| Crystal | Symmetry | Case | Theory | Remark | Result |
|---|---|---|---|---|---|
| cubic Ir | Fm-3m | - | RPBE on rescaled r²SCAN geometries | not checked against measurements | ballistic conductance per cross-sectional area of the bulk crystal for [111] transport at 300 K 1.88 ×10¹⁵ S/m² |
| O vacancy next to 2 substitutional N on 2 neighboring O sites, near the interface of amorphous Al2O3 on amorphous InGaZnO4 | - | depth in a-InGaZnO4 = 0.2 Å, relative to interface 1 | HSE | one site in one model | total spin magnetization in charge state -2 0.00 Bohr magnetons |
| NH2 adsorbed on bare Si0.5Ge0.5(100), with buckled dimers (p(2×2)) | - | coverage 0.82 per nm², intact | rev-vdW-DF2//r²SCAN+rVV10 | the same calculation in r2SCAN+rVV10 missed its lab check; one random arrangement of the alloy | adsorption energy, defined as E(adsorbate/surface) − E(surface) − E(free adsorbate) -3.43 eV |
| exchange reaction Ir(CH2CHCH2)(CO)3(g) + Si2H6(g) → IrH(CO)3(g) + CH2CHCH2SiH2SiH3(g) | - | - | ωB97X-D3(BJ) | - | molar reaction entropy ΔrS at T = 298 K and p = 1 bar 43.2 J/(mol K); vibrational zero-point term in ΔrH -2.2 kJ/mol |
| gas-phase reaction HfCl3(NHEt) → HfCl3(NH2) + C2H4 | - | - | ωB97M-V//PBE0-D3(BJ) | not checked against measurements | ΔH_298K for the reaction 71.4 kJ/mol; ΔG_rxn at 298 K and 1 bar 22 kJ/mol; ΔG_rxn at 500 K and 1 bar -13 kJ/mol; ΔG_rxn at 700 K and 1 bar -49 kJ/mol |
| freestanding anatase (I41/amd) TiO2 (112) slab with 6 cation layers | - | 1 NH3(ads) per side per cell, cell area 29 Å² | r²SCAN+rVV10 | not checked against measurements; these methods wrongly put other TiO2 phases below rutile | relative energy (bulk P42/mnm rutile plus free NH3 at 0 K taken as zero) 114.2 meV per cation; bulk energy difference ΔE (parent crystal minus P42/mnm rutile) -4.3 meV per cation |
| gaseous GeF4(py) | - | name: tetrafluoro(pyridine)germanium | B2GP-PLYP-D3(BJ)//ωB97X-D3(BJ) | not checked against measurements | first vertical ionization energy 10.93 eV; adiabatic ionization potential (cation consists of loosely bound fragments) 9.79 eV; vertical EA 0.47 eV; adiabatic electron affinity 1.20 eV; anion VDE 1.75 eV |
| gaseous CO | - | name: carbon monoxide | ωB97M-V without VV10//ωB97X-D3(BJ) | - | magnitude of the dipole moment 0.07 D |